DFT results

1. pristine Ge(100) in the p(2×2) buckled-dimer reconstruction after an uptake of 3.1 HBr nm⁻², recoil ejection of Br from the surface, PKA: outermost Br with 1 Br–Ge bond to the surface, E_PKA = 3.901 eV, direction: outward normal, cell: 1.28 nm², temperature: 0 K, one trajectory: r2SCAN molecular dynamics rise of the Br (at 18.39 fs) 0.54 Å, rise of the Br (at 38.19 fs) 1.04 Å, rise of the Br (at 62.39 fs) 1.54 Å, rise of the Br (at 93.19 fs) 2.03 Å, rise of the Br (at 132.79 fs) 2.52 Å